Simulation summary

Q: What does r2SCAN+rVV10 give for Ti3N3IBr2 [Pmmn] (no spin)?
A: The cell volume per atom is 19 Å^3/atom.

Task: estimate the r²SCAN result for Hf9Re4Al [P6_3/mmc, No. 194].
Answer: cell volume per atom 20 Å^3/atom